Calculated properties

[r2SCAN+rVV10] TiO2 (rutile phase, 8-f.u. supercell, 3 Ti replaced with Ce), disorder modeled by one unstressed quasirandom cell, C2 space group, ideal rutile frame with b ≥ a (remark: not checked against measurements; the cell is polar, so this may be a frozen ferroelectric's response; undoped rutile TiO2 comes out much too soft; includes local shifts around the defects): ionic dipole moment per unit volume from formal charges = 16.3 μC/cm²
[r2SCAN+rVV10] CdTiO3 with the perovskite structure, stress-free, space group Pna21, pseudocubic axes a ≤ b ≤ c (remark: not checked against measurements; the cell is polar, so this may be a frozen ferroelectric's response): ionic dipole moment per unit volume from formal charges = 12.7 μC/cm²
[LDA] (110) SrTiO3/BaZrO3 perovskite SL, 2:2 cation-layer sequence, relaxed to zero stress, P2, apc ≤ bpc (remark: not checked against measurements; the cell is polar, so this may be a frozen ferroelectric's response; omits the quantum motion that keeps real SrTiO3 non-polar): ionic dipole moment per unit volume from formal charges = 16.8 μC/cm²
[PBEsol] SrTiO3 (perovskite, 4 f.u. cell, 1 Cd in place of Sr), stress-free, space group P1, pseudocubic axes a ≤ b ≤ c (remark: not checked against measurements; functionals disagree on how polar it is; the cell is polar, so this may be a frozen ferroelectric's response; omits the quantum motion that keeps real SrTiO3 non-polar; includes local shifts around the defects): ionic dipole moment per unit volume from formal charges = 11.8 μC/cm²